Calculated properties

formula; symmetry; case; theory; remark; result
C4H2N2O4; P21/c; -; rVV10; -; lowest optical phonon frequency at Γ (imaginary shown as negative) 88.37 cm^-1
ordered Zn0.5Cd0.5KF3; P4/mmm, #123; 3 GPa; B1WC; -; computed minimum direct band gap 6.823 eV
Pt-Cu compound Pt3Cu4; R3m, #160; +2% (0001) biaxial strain, out-of-plane dimension fixed; HSE; -; computed energy band gap 0.00 eV
TlCoF3 (thallium cobalt fluoride); P4/mmm, #123; -; r²SCAN; -; "volumetric mass density 7.675 g/cc; mean NN distance 2.220 Å; lattice parameter along the a axis 4.091 Å; lattice parameter c 4.141 Å; mean distance between the thallium site and the 12 closest atoms 2.905 Å"
BiCo2F9; P321; -; AM05; -; magnetic moment per atom 0.66 μB per atom
BeCaTe2 (beryllium calcium telluride); I-42d, #122; -; r²SCAN; -; atomic volume 28.9 Å³ per atom
Ca2SnSe4 (calcium tin selenide); Cmmm, #65; -; r²SCAN; -; formation energy from the elements -1.47 eV atom⁻¹
ordered InAs0.5Sb0.5; Cm, #8; -; AM05; doubtful: it includes the strain energy of another functional's geometry; energy per atom referenced to the Pmc21 atomic arrangement 11.31 meV per atom
Sc6MgZnO2; Fm-3m; +0.8% biaxial strain in the (110) plane; PET-OMat-S (machine-learned potential); -; "strain energy 1.372 meV per atom; ⟨σ∥⟩ (tension positive) 1.552 GPa"
Ti-Al compound Ti5Al6; Cmmm, #65; -; GGA-PBEsol; -; formation energy from the elements -0.35 eV atom⁻¹
Y-Ru-Cd compound YRu2Cd3; P6/mmm, #191; 10 GPa; r²SCAN; -; atomic volume 18.5 Å³ per atom
C14H4S12; P-1; -; r2SCAN+D3(BJ)-ATM; -; computed minimum direct band gap 1.235 eV